{"compound": "CoIr", "space_group": "P4/mmm", "method": "r²SCAN+rVV10", "electronic DOS in a window of about ±0.4 eV centered on the Fermi energy [states/eV per atom]": 1.231, "DOS spin polarization near EF [%]": -1.97, "highest spin magnetic moment among all atomic sites [μB]": 1.349}
{"compound": "CaCdBr4", "space_group": "P2/m", "system": "2D form, layer number N = 1", "method": "HSE06@PBE", "ionization potential (IP) [eV]": 8.18}
{"compound": "Ti4NbRu5", "space_group": "P4/m", "system": "Ta substituting for Ti, 1/12 substitution", "method": "r²SCAN+SOC", "remark": "doubtful: it includes the strain energy of another functional's geometry", "substitution energy [eV]": 0.89}
{"compound": "Al3BN4", "space_group": "Cmc2_1", "method": "r²SCAN+D3(BJ)", "computed width of the largest electronic gap close to EF [eV]": 4.388, "computed gap between the highest occupied and lowest unoccupied levels [eV]": 4.388}
{"compound": "InGaSb2", "space_group": "P3m1", "system": "Si substituting for Sb (next to 3 Ga and 1 In), 1/18 substitution", "method": "DFT (r2SCAN)", "unit cell dimension a [angstrom]": 4.439, "lattice parameter c [angstrom]": 7.368, "avg. dopant–NN distance (4 neighbors) [angstrom]": 2.506, "lattice volume change on a per-atom basis [%]": -2.039}
{"compound": "CdCl2-type NiI2", "system": "2D form, layer number N = 1", "method": "DFT (LDA)", "remark": "not the ground state", "electron affinity (EA) [eV]": 5.11}
{"compound": "GaSe", "space_group": "P-6m2", "system": "Si substituting for Ga (site 2 of 2), 1/16 substitution", "method": "SevenNet-l3i5+D3(BJ) (machine-learned potential)", "substitution energy [eV]": 0.60}
{"compound": "Zn2STe", "space_group": "P3m1", "system": "neutral H interstitial, 36-atom cell, from the pure elements", "method": "DFT (PBEsol)", "remark": "doubtful", "formation energy [eV]": 1.42}